Computed values

Task: estimate the HSEsol result for Ni2LuSi2 (#139).
Answer: density of electronic states g(E) within roughly 0.2 eV on either side of the Fermi level 0.400 states/eV per atom

Q: What does DFT-HSE06 give for AlGaIrCa (#160)?
A: The density of electronic states g(E) within roughly 0.2 eV on either side of the Fermi level is 0.304 states/eV per atom and the mean Fermi velocity ⟨v_F⟩ is 7.211 10⁵ m/s.

Task: estimate the DFT-PBEsol result for Sn7Sb (#121).
Answer: density of electronic states g(E) within roughly 0.2 eV on either side of the Fermi level 0.514 states/eV per atom

Q: What does DFT (LDA) give for LiBaGaBi2 (I-4m2)?
A: The density of electronic states g(E) within roughly 0.2 eV on either side of the Fermi level is 0.133 states/eV per atom.

Q: What does OFR2 give for Mo2Nb (#129)?
A: The density of electronic states g(E) within roughly 0.2 eV on either side of the Fermi level is 0.534 states/eV per atom.

Task: estimate the rSCAN result for Ga3AlPBi3 (#38).
Answer: density of electronic states g(E) within roughly 0.2 eV on either side of the Fermi level 0.080 states/eV per atom

Task: estimate the DFT-r2SCAN result for In2Al2As3Bi (#160).
Answer: density of electronic states g(E) within roughly 0.2 eV on either side of the Fermi level 0.083 states/eV per atom

Task: estimate the HSE12s result for YGd3O (#221) (at 0.5 GPa).
Answer: density of electronic states g(E) within roughly 0.2 eV on either side of the Fermi level 0.558 states/eV per atom, spin polarisation of the electronic states near the Fermi level 30.61 % and maximum local spin moment 7.303 μB

Q: What does DFT-PBEsol give for GaCoCuSc (#216)?
A: The density of electronic states g(E) within roughly 0.2 eV on either side of the Fermi level is 0.737 states/eV per atom, the mean Fermi velocity ⟨v_F⟩ is 3.767 10⁵ m/s, the G_VRH is 48.21 GPa, the E_VRH is 129.8 GPa, the C11 is 178.2 GPa and the C12 is 121.5 GPa.

Task: estimate the SG4 result for Ti3Ag2Ga (P4/mmm).
Answer: density of electronic states g(E) within roughly 0.2 eV on either side of the Fermi level 1.067 states/eV per atom

Task: estimate the DFT-HSE06 result for InNiBa (#194).
Answer: density of electronic states g(E) within roughly 0.2 eV on either side of the Fermi level 0.650 states/eV per atom

Q: What does DFT-HSE06 give for Sc6RuP2 (P-62m)?
A: The density of electronic states g(E) within roughly 0.2 eV on either side of the Fermi level is 0.880 states/eV per atom.

Q: What does DFT-PBEsol give for Nb2TiSiC4 (P3m1)?
A: The density of electronic states g(E) within roughly 0.2 eV on either side of the Fermi level is 0.482 states/eV per atom, the G_VRH is 66.88 GPa, the E_VRH is 180.0 GPa, the C11 is 306.1 GPa, the C12 is 128.4 GPa and the C13 is 137.8 GPa.

Q: What does DFT-r2SCAN give for NbAu3 (Pmmn)?
A: The density of electronic states g(E) within roughly 0.2 eV on either side of the Fermi level is 0.345 states/eV per atom, the G_VRH is 60.02 GPa, the E_VRH is 162.2 GPa, the isotropic Poisson ratio (VRH) is 0.351, the longitudinal sound velocity v_l (polycrystalline) is 4.004 km s⁻¹ and the S-wave velocity of the polycrystalline material is 1.917 km s⁻¹.

Q: What does HISS+SOC give for TiNi2 (Fd-3m)?
A: The density of electronic states g(E) within roughly 0.2 eV on either side of the Fermi level is 0.394 states/eV per atom, the G_VRH is 77.11 GPa, the E_VRH is 206.5 GPa, the C11 is 340.6 GPa, the C12 is 150.1 GPa and the C44 is 66.92 GPa.

Q: What does DFT-HSE06 give for FeNi7 (Fm-3m) (on the lattice of FePd7)?
A: The density of electronic states g(E) within roughly 0.2 eV on either side of the Fermi level is 0.548 states/eV per atom, the spin polarisation of the electronic states near the Fermi level is -47.79 % and the maximum local spin moment is 3.577 μB.

Task: estimate the OFR2 result for InMg5 (#189).
Answer: density of electronic states g(E) within roughly 0.2 eV on either side of the Fermi level 0.467 states/eV per atom

Task: estimate the DFT (LDA) result for Zr2CN (#58).
Answer: density of electronic states g(E) within roughly 0.2 eV on either side of the Fermi level 0.376 states/eV per atom

Q: What does LAK give for CdAu (#166) (on the lattice of AuAg)?
A: The density of electronic states g(E) within roughly 0.2 eV on either side of the Fermi level is 0.291 states/eV per atom and the mean Fermi velocity ⟨v_F⟩ is 12.78 10⁵ m/s.

Q: What does WC give for SrPb2SnO (P4/mmm) (remark: doubtful)?
A: The density of electronic states g(E) within roughly 0.2 eV on either side of the Fermi level is 0.222 states/eV per atom.

Q: What does PBEsol+SOC give for AlIrCoTi (#47)?
A: The density of electronic states g(E) within roughly 0.2 eV on either side of the Fermi level is 0.565 states/eV per atom, the maximum local spin moment is 0.873 μB and the max. abs. orbital moment on a single atom is 0.019 μB.

Task: estimate the r2SCAN+D3(BJ)-ATM result for Pd5TiSi4 (#123) (on the lattice of TiRu5Si4).
Answer: density of electronic states g(E) within roughly 0.2 eV on either side of the Fermi level 0.441 states/eV per atom, spin polarisation of the electronic states near the Fermi level 6.01 % and maximum local spin moment 0.726 μB

Task: estimate the DFT-r2SCAN result for La2Y2PSbBi2 (#10).
Answer: density of electronic states g(E) within roughly 0.2 eV on either side of the Fermi level 0.110 states/eV per atom

Q: What does rMS-RPBEl give for Ga2InBSb4 (#6)?
A: The density of electronic states g(E) within roughly 0.2 eV on either side of the Fermi level is 0.051 states/eV per atom.